| formula | symmetry | theory | calculated least direct gap [eV] | calculated band gap with spin-orbit coupling [eV] | density [g/cm³] | energy above competing phases [meV/atom] |
|---|---|---|---|---|---|---|
| monoclinic Ag<sub>2</sub>MgSiS<sub>4</sub> | Pc | HSE06 | 3.25 | 3.12 | 3.75 | -13 |